Simulation summary

When the (11-20) surface of CaPtAs (space group P-6m2) (10.5 Å film) is calculated with r2SCAN, the work function is 4.09 eV.
We ran mBEEF on a (100) film of Nb2In5 (about 10 Å thick, with Ga for the outermost In) and found that its work function is 4.16 eV.
We ran rMGGAC on a slab cut parallel to the (010) plane of InSn5 (about 14 Å thick ({110} on the underlying tetragonal axes), with Pb for the outermost Sn) and found that its work function is 3.59 eV.
We ran r2SCAN on the (100) facet of FeCo3 (space group I4/mmm, no. 139) (7.0 Å film) and found that its work function is 4.43 eV.
When the (0001) surface of Sc4HfAl2 (space group R-3m) (7.3 Å film) is calculated with PBEsol, the work function is 2.84 eV.
When the (100) facet of ZrCuSi2 (space group P4/nmm, no. 129) (7.4 Å film) is calculated with PBEsol, the work function is 4.39 eV.
We ran HSE06 on the (11-20) facet of NiAs-type NbS (6.5 Å film) and found that its work function is 3.89 eV.
When the (010) facet of Ga5Ge (space group Cmmm, no. 65) (17.9 Å film) is calculated with HSE06, the work function is 4.32 eV.
When the (10-11) surface of Ti7Co6 (space group R-3m) (8.3 Å film) is calculated with r2SCAN, the work function is 3.77 eV.
We ran mBEEF on a nanosheet of WVS4 (space group Cm, no. 8) (2 layers) and found that its work function is 6.24 eV.
When the (10-10) facet of Y6Ga2Al (space group P-62m, no. 189) (20.2 Å film) is calculated with r²SCAN+SOC, the work function is 2.80 eV.
We ran PBEsol on the (10-10) facet of LaPt4Zn2Al (space group R-3m, no. 166) (4.9 Å film) and found that its work function is 3.89 eV.
When the (110) facet of VMo4Ir5 (space group P4/mmm, no. 123) (3.9 Å film) is calculated with r2SCAN, the work function is 4.63 eV.
When the (100) facet of NbW4Mo (space group Cmm2, no. 35) (9.5 Å film) is calculated with HISS, the work function is 3.90 eV.
We ran HSE06 on the (10-10) facet of Hf6ZrTi2 (space group P6/mmm, no. 191) (16.8 Å film) and found that its work function is 3.31 eV.
When the (101) facet of Ti3Ru2 (space group P4/mmm, no. 123) (11.9 Å film) is calculated with PBEsol, the work function is 3.88 eV.
We ran HSE06 on the (010) facet of Ba3Ag5 (space group Cmcm, no. 63) (11.6 Å film) and found that its work function is 2.11 eV.
When a slab cut parallel to the (100) plane of ScAu8Ag2 (about 14 Å thick (on the ordered crystal's own axes)) is calculated with r2SCAN, the work function is 4.30 eV.
When a nanosheet of CoTe (space group P4/nmm, no. 129) (1 layer) is calculated with rVV10, the work function is 4.25 eV.
We ran PBEsol on the (010) facet of TaAs2 (space group C2/m, no. 12) (8.4 Å film) and found that its work function is 4.66 eV.
We ran HSE06 on the (110) facet of PtCuAl (space group F-43m, no. 216) (4.1 Å film) and found that its work function is 4.54 eV.
We ran HSE06 on the (110) surface of Pd3Se (space group I-4) (14.3 Å film) and found that its work function is 4.59 eV.
When the (110) surface of Sr3Pt4Ge2 (space group C2/m) (7.9 Å film) is calculated with HSEsol, the work function is 3.21 eV.
We ran r2SCAN on a (111) film of Ni6Zn2N (about 12 Å thick (on the ordered crystal's own axes), with Co for the outermost Ni) (remark: doubtful) and found that its work function is 4.66 eV.